| Compound | Space group | Case | Method | Site-averaged isomer shift δIS (CaSnO3 or SnO2 reference) [mm/s] |
|---|---|---|---|---|
| Au2InSn2 | P21/m | tin-119 Mössbauer spectra | DFT (r2SCAN) | 2.65 |
| RbMnSn2I8 | P-1 | 119Sn Mössbauer spectrum | r2SCAN+rVV10 | 3.71 |
| Tl3SnBr6 | R-3 | tin-119 Mössbauer spectra | r2SCAN+rVV10 | 2.64 |
| BaAlSn2 | Cmcm | 119Sn Mössbauer spectrum | DFT (r2SCAN) | 2.15 |
| YMn6Sn6 | P6/mmm | tin-119 Mössbauer spectra | DFT (r2SCAN) | 1.93 |
| Ba3Au2Sn3 | Cmcm | tin-119 Mössbauer spectra | DFT (r2SCAN) | 2.02 |
| Li2PaSn3Se6 | C2/m | tin-119 Mössbauer spectra | r2SCAN+rVV10 | 3.93 |
| CaMg5Sn6 | C2/m | 119Sn Mössbauer spectrum | DFT (r2SCAN) | 2.35 |
| CsKSn2Sb2 | P3m1 | tin-119 Mössbauer spectra | r2SCAN+rVV10 | 2.43 |
| BaInSn3 | Cmcm | 119Sn Mössbauer spectrum | DFT (r2SCAN) | 2.34 |
| Sc7Sn3 | Immm | 119Sn Mössbauer spectrum | DFT (r2SCAN) | 1.65 |
| SrPt2Sn2 | P4/nmm | tin-119 Mössbauer spectra | DFT (r2SCAN) | 1.69 |